Calculated properties

Compound  Symmetry  Functional  Remark  Magnetization M [μB/atom]
YAu2O4  I4_1/a  DFT (PBEsol)  -  0.00
wurtzite boron phosphide  -  DFT (r2SCAN)  -  0.00
SnAs (tin arsenide)  P6_3/mmc  r2SCAN+rVV10  -  0.00
Ba2NiO4  I4/mmm  DFT (r2SCAN)  the magnetic order is undecided  0.11
Pt3In2Se2  R-3m  DFT (r2SCAN)  -  0.00
Li3Al4AsS6  R3  DFT (r2SCAN)  -  0.00
VCr3B8  Pm  DFT (PBEsol)  -  0.00
CsInO  P3_121  r2SCAN+rVV10  -  0.00
RhInP  F-43m  DFT (r2SCAN)  -  0.00
LiAgCdSnSe2S2  C2  DFT (r2SCAN)  -  0.00
Ba3Ti2O7  Fmm2  DFT (r2SCAN)  -  0.00
CsRb2Ag2GaSeS3  P2_1/c  r2SCAN+rVV10  -  0.00
LiTi6C5O2  R3m  DFT (r2SCAN)  -  0.00
Er10Pb4C3  I4/mmm  DFT (r2SCAN)  4f moments left out  0.00
GeO2 (germania)  P-3m1  r2SCAN+U  -  0.00
ZnIn2As2I2  Pmn2_1  r2SCAN+rVV10  -  0.00